First-principles data

According to r²SCAN, SnCrO2F2 (C2/c) has a computed gap between filled and empty bands at the mesh's k-points, which can be wider than the band gap (0 if under 0.1 eV) of 0.00 eV. According to PBE, monoclinic FeTm3P3 (C2/m, monoclinic) (remark: 4f levels left out) has a computed gap between filled and empty bands at the mesh's k-points, which can be wider than the band gap (0 if under 0.1 eV) of 0.00 eV. At the PBE level, Tm3Co6Hg2 (Im-3m) (remark: 4f levels left out) shows a computed gap between filled and empty bands at the mesh's k-points, which can be wider than the band gap (0 if under 0.1 eV) of 0.00 eV. At the PBE level, tetragonal RuMn4Nb3C2 (P4/mbm, tetragonal) shows a computed gap between filled and empty bands at the mesh's k-points, which can be wider than the band gap (0 if under 0.1 eV) of 0.00 eV. According to PBE+U, cubic AlTlEu4 (F-43m, cubic) has a computed gap between filled and empty bands at the mesh's k-points, which can be wider than the band gap (0 if under 0.1 eV) of 0.00 eV. According to PBE, orthorhombic GaCoTm (Pnma, orthorhombic) (remark: 4f levels left out) has a computed gap between filled and empty bands at the mesh's k-points, which can be wider than the band gap (0 if under 0.1 eV) of 0.00 eV. At the PBE level, orthorhombic Ga3CoCa2 (Fmmm, orthorhombic) shows a computed gap between filled and empty bands at the mesh's k-points, which can be wider than the band gap (0 if under 0.1 eV) of 0.00 eV. At the PBE+U level, MnNi5O8 (F-43m) shows a computed gap between filled and empty bands at the mesh's k-points, which can be wider than the band gap (0 if under 0.1 eV) of 0.00 eV. At the PBE+U level, YFeNb2O8 (P2/c) shows a computed gap between filled and empty bands at the mesh's k-points, which can be wider than the band gap (0 if under 0.1 eV) of 2.55 eV. At the r²SCAN level, monoclinic VNaOF3 (C2/m, monoclinic) shows a computed gap between filled and empty bands at the mesh's k-points, which can be wider than the band gap (0 if under 0.1 eV) of 1.66 eV. At the r²SCAN level, monoclinic Fe3TlO6 (P2/c, monoclinic) shows a computed gap between filled and empty bands at the mesh's k-points, which can be wider than the band gap (0 if under 0.1 eV) of 0.49 eV. At the PBE+U level, ilmenite-type MnZnO3 shows a computed gap between filled and empty bands at the mesh's k-points, which can be wider than the band gap (0 if under 0.1 eV) of 1.55 eV.